Simulation summary

With r2SCAN-D4//PBE0-D3(BJ), we obtain for the gas-phase reaction ReBr(CO)5 → Re(CO)5 + Br a bond dissociation enthalpy at 298 K of 295.4 kJ/mol.

Calculations on a Zn_Si-N_Si pair in diamond cubic silicon (#227) (charge 0, spin 1/2, about Cs symmetry, nucleus: Si with 4 Si at 2.36 to 2.38 Å, 3.86 Å from the atom with the most spin, mean of 2 alike) with r2SCAN on HSE06 geometries (remark: the isotropic part lacks core polarization) yield an isotropic ²⁹Si hyperfine coupling a of -13.5 MHz and an axial ²⁹Si hyperfine coupling b (A∥ = a + 2b) of -4.17 MHz.

With HSE06 ΔSCF on r2SCAN geometries, we obtain for a Fᵢ-Fᵢ pair in wurtzite gallium nitride (#186) (charge -2, atom: F with 5 Ga at 1.91 to 2.45 Å, 4 N at 2.42 to 2.46 Å and 1 F at 2.46 Å, part of the defect) (remark: such values missed their lab check, which had only other elements) a core-level F 1s binding-energy shift (relative to F on N's site at charge +2) of -3.95 eV.

Calculations on tetragonal (P42/nmc) HfO₂ doped with V on 12.5% of the cation sites and charge-compensating vacancies on 3.12% of the cation sites (unstressed, disorder represented by a single Hf₂₇V₄O₆₄ quasirandom cell) with HSE06 on r2SCAN+rVV10 geometries (remark: not checked against measurements; the tetragonal cell is distorted, and is tetragonal only on average) yield a theoretical band gap (counting any defect levels) of 3.44 eV.

With HISS, we obtain for the nitrogen-on-oxygen substitutional defect in amorphous indium-gallium-zinc oxide (In:Ga:Zn molar ratio of 1:2:1) (O site originally coordinated by two Zn (1.87, 1.91 Å) and one In (1.99 Å), Fermi level at the CBM, referenced to ½N₂ and ½O₂) (remark: a learned potential made the glass; not checked against measurements, and a related check on crystals missed; a single hole may be bound too weakly; one site in one model; includes a lasting rearrangement of the glass) a formation energy (charge 0) of 4.23 eV.

Calculations on an O atom (bonded to 4 In; 3.77 Å from the defect) at interstitial H (charge -1; as H on metal; nearest metals In at 1.8 Å, In at 1.9 Å, In at 2.6 Å, Zn at 3.2 Å and In at 3.6 Å) in a-InGaZnO₄ (cooling rate 270 K/ps) with DFT (r2SCAN) (remark: such values missed their lab check; a learned potential made the glass; usually not the lowest form at this charge) yield a quadrupole coupling C_Q of ¹⁷O of -1.20 MHz and a field-gradient asymmetry η of 0.68.

With DFT (r2SCAN), we obtain for tungsten (#229) (stretched along [221], otherwise unconstrained) a transverse strain (along [1-10], at 15% tensile strain) of -3.1 %, a transverse strain (along [1-10], at 17.5% tensile strain) of -3.2 %, a transverse strain (along [1-10], at 20% tensile strain) of -3.2 %, a transverse strain (along [1-10], at 22.5% tensile strain) of -3.3 %, a transverse strain (along [1-10], at 25% tensile strain) of -3.4 % and a transverse strain (along [1-10], at 27.5% tensile strain) of -3.5 %.

Calculations on the gas-phase reaction Pt(C5Me5)2 → Pt(C5Me5) + C5Me5 with PBE0-D3(BJ) yield a shortest Pt-C distance to the leaving ligand in the reactant of 2.107 Å, a longest Pt-C distance to the leaving ligand in the reactant of 2.759 Å, a total Wiberg-Mayer bond order to the leaving ligand of 1.09, a Bader charge on the leaving ligand in the reactant of -0.13 e and an electronic dissociation energy to unrelaxed fragments of 408 kJ/mol.

Calculations on the gas-phase dissociative ionization e⁻ + Si(nPr)(OMe) → Si(nPr)⁺ + OCH3 + 2 e⁻ with r2SCAN-D4//ωB97X-D3(BJ) (remark: not checked against measurements) yield a thermochemical threshold energy at 0 K of 11.14 eV.

With RPBE//rev-vdW-DF2, we obtain for I-covered Ti₅Si₃(0001) surface with Si/Ti termination (atomic I adlayer) (simulation cell of 1.44 nm² in the surface plane) (remark: not checked against measurements; its magnetic state may differ from rev-vdW-DF2's) a mean formation energy per adsorbate (2.1 per nm², against I2(g)) of -2.39 eV, a mean formation energy per adsorbate (4.2 per nm², against I2(g)) of -1.57 eV, a mean formation energy per adsorbate (6.3 per nm², against I2(g)) of -1.20 eV, a mean formation energy per adsorbate (7.6 per nm², against I2(g)) of -0.84 eV and a mean formation energy per adsorbate (9.0 per nm², against I2(g)) of -0.55 eV.

With DD-r2SCAN, we obtain for a V_O-B_Si pair in α-quartz silica (#154) (spin-polarized, total moment 0 μB at charge state +1 and 1 μB at charge state 0, not the lowest-energy structure but a metastable one at charge state +1) a mass-weighted displacement ΔQ between the charge states (+1/0) of 3.58 amu^½ Å and a largest displacement of an atom between the charge states (+1/0) of 0.58 Å.

Calculations on the 1st intermediate of Si-O cleavage by aq. OH⁻ (Si(OH)₃-OSi(OH)₃, cluster model for SiO₂) (6 further explicit waters, etchant at 1 mol/L, associative path; at this point: adduct) with ωB97M-V/SMD//B3LYP-D4 yield a Si-O Wiberg bond order (bond to the leaving group) of 0.70, an intrinsic atomic orbital charge on the central Si of 1.88 e and an intrinsic atomic orbital charge on the leaving O of -1.03 e.

Calculations on polar orthorhombic ZrO₂ (space group 29) with cation-site Fe at 6.25% and compensating O vacancies on 1.56% of the O sublattice (stress-free, one Zr₃₀Fe₂O₆₃ SQS, monodomain, 1 = long axis, 3 = polarization direction with fluorite as the nonpolar reference) with r2SCAN+rVV10 (remark: not checked against measurements) yield an elastic constant C11 of 345 GPa, an elastic constant C22 of 377 GPa, an elastic constant C33 of 380 GPa, an elastic constant C23 of 129 GPa, an elastic constant C13 of 107 GPa and an elastic constant C12 of 139 GPa.

Calculations on a Fᵢ-Al_Hf pair in m-hafnium oxide (charge -1, spin 1/2, about C1 symmetry, nucleus: Hf with 8 O at 2.04 to 2.33 Å, 2.22 Å from the atom with the most spin) with hybrid DFT (HSE06) (remark: this charge is never the stable one) yield a net spin on the atom (in its Voronoi cell) of -0.013 electrons, a net s spin on the atom (in its PAW sphere) of -0.001 electrons, a net p spin on the atom (in its PAW sphere) of -0.001 electrons and a net d spin on the atom (in its PAW sphere) of -0.013 electrons.

With hybrid DFT (HSE06), we obtain for a Hᵢ-F_O pair in α-alumina (lowest-energy configuration for each charge state) (remark: the pair may not be bound; not checked against measurements) a lowest principal value of the elastic dipole (positive if it expands the crystal) (charge +2, Fermi level at the valence band top) of 2.3 eV, a middle principal value of the elastic dipole (positive if it expands the crystal) (charge +2, Fermi level at the valence band top) of 3.7 eV and a highest principal value of the elastic dipole (positive if it expands the crystal) (charge +2, Fermi level at the valence band top) of 26.4 eV.

Calculations on OH⁻ attack on a GeF₃-SnH₃ cluster representing GeSn with Ge–Sn bond rupture in aqueous medium (3 additional explicit water molecules, 1 M etchant, associative mechanism) with r2SCAN-D4/SMD//B3LYP-D4 (remark: this method missed its lab check) yield a Gibbs energy of the fourth transition state relative to the separated reactants (H transfer, 25 °C) of 25.1 kJ/mol and a Gibbs energy of the product complex relative to the separated reactants (25 °C) of -54.8 kJ/mol.